Calculated properties

PBE0-D3(BJ) run on gas-phase reaction VO(OtBu)3 → VO(OtBu)2 + OtBu finished: V-O bond length to the leaving ligand in the reactant = 1.752 Å, total WMBO to the leaving ligand = 0.95, relaxed force constant of the dissociating bond = 401 N/m, Σq_Bader over the atoms of the leaving ligand, reactant state = -0.49 e, vertical electronic dissociation energy (unrelaxed fragments) = 393 kJ/mol